First-principles data

LAK on r2SCAN geometries run on a-InZnO (In:Zn = 1:1), O atom (bonded to 2 In and 2 Zn; 3.84 Å from the defect) (the higher in coupling of 2 such) at an O vacancy holding two H (charge +2; as one H on metal and a hydroxyl; the missing O was bonded to 3 In; nearest metals In at 1.9 Å, In at 2.3 Å, In at 2.7 Å, Zn at 3.3 Å and Zn at 3.4 Å) (remark: such values missed their lab check; a learned potential made the glass; includes a lasting rearrangement of the glass) finished: C_Q (e²qQ/h) of ¹⁷O = 2.82 MHz
r²SCAN run on amorphous In-Zn oxide (In:Zn = 1:2), O atom (bonded to 1 In and 3 Zn; 3.38 Å from the defect) at interstitial H (charge -1; as H on metal; nearest metals Zn at 1.8 Å, In at 2.0 Å, In at 2.1 Å, Zn at 2.9 Å and Zn at 2.9 Å) (remark: such values missed their lab check; a learned potential made the glass; usually not the lowest form at this charge; includes a lasting rearrangement of the glass) finished: C_Q (e²qQ/h) of ¹⁷O = -2.98 MHz, quadrupolar asymmetry parameter ηQ = 0.64